First-principles data

Crystal  Case  Method  Remark  Desorption energy E_des of the volatile product [eV]
amorphous SiO2 with 4.1 OH per nm²  etch step (*O)SiF3 + COF2(g) → *OCOF + SiF4(g) (COF2 breaking the last Si-O back bond; once the site has reacted with 2 HF), at the Si that starts bonded to F at 1.56, F at 1.57, F at 1.57 and O at 1.60 Å, whose 1.60 Å bond breaks, 1.45 nm² cell  HSE06-D3(BJ)//r2SCAN+rVV10 with a ωB97M-V cluster correction  not checked against measurements; a better way to the gas may need less; one patch of a glass that a learned potential made; one site of one small amorphous model; the surface is metastable, as it has a lower form  0.29